DFT results

Task: estimate the B2GP-PLYP-D3(BJ)//ωB97X-D3(BJ) result for gaseous MnO2Cl (name: chlorodioxomanganese) (remark: not checked against measurements; a ground state's spin is unsure; spin-contaminated; this method's vertical and adiabatic electronic energies are in an impossible order, so at least one is poor).
Answer: EA (vertical) 3.33 eV